Within PBEsol ΔSCF on HSE06 geometries, a Si atom (bonded to 4 N at 1.67 to 1.86 Å; 1.7 Å from the defect's centre; 1.5 Å into the amorphous Si3N4 from the interface) at an N dangling bond (backed by two Si) (charge 0; spin moment 1 μB; 0.8 Å into the amorphous Si3N4 from the interface) in a stack of (111)Si/Si3N4 structure (remark: atoms' shifts narrowly missed their lab check; one small model of the interface; not converged with the cell's size; includes a move of the unpaired electrons, which photoemission may not show; the frozen core made Si's shifts 12% too large in test molecules) is found to have a final-state (screening) contribution to the Si 2p binding energy shift relative to the same atom in the defect-free structure of -0.24 eV. Fe on La's site next to a vacancy of La in hexagonal La2O3 (space group P-3m1) (in the lowest form on its migration path) was studied in r2SCAN (remark: a rival form or path lies close; the supercell may bias an open shell's anisotropy; not checked against measurements), where its min eig(Pij), elastic dipole tensor, q = -3, EF − E_VBM = 0 (positive for expansion) equals -4.6 eV, its P2 (principal elastic dipole components ordered P1 ≤ P2 ≤ P3, positive = expansive), q = -3, EF = E_VBM equals 0.1 eV and its elastic dipole tensor, max. principal value (q = -3, EF at VBM, > 0 for expansion) equals 0.2 eV.